When CoSi2 (space group Fm-3m) (fluorite-type structure, under a constant hydrostatic tension of 2 GPa, in tension along [100], other stresses relaxed, stress and strain counted from the hydrostatic state) is calculated with DFT (r2SCAN) (remark: run without spin, though a magnetic state lies lower at the highest stress; past the first instability in r2SCAN), the shortest Si-Si distance (among the unstrained crystal's neighbours, at the highest stress) is 2.41 Å, the longest Si-Si distance (among the unstrained crystal's neighbours, at the highest stress) is 4.13 Å, the shortest Co-Si distance (among the unstrained crystal's neighbours, at the highest stress) is 2.68 Å and the longest Co-Si distance (among the unstrained crystal's neighbours, at the highest stress) is 2.68 Å.
When the Σ19 (331)[1-10] symmetric tilt grain boundary in diamond-cubic Si is calculated with DFT (r2SCAN), the shortest Si-Si distance is 2.29 Å.
We ran DFT (r2SCAN) on the (1 1 12) symmetric tilt grain boundary with tilt axis [1-10] in C11b WSi2 and found that its shortest Si-Si distance is 2.26 Å, its shortest Si-W distance is 2.35 Å and its shortest W-W distance is 3.08 Å.
We ran rev-vdW-DF2 on FeB-type TiSi (space group Pnma) and found that its shortest Si-Si distance is 2.406 Å, its shortest Si-Ti distance is 2.553 Å and its shortest Ti-Ti distance is 3.195 Å.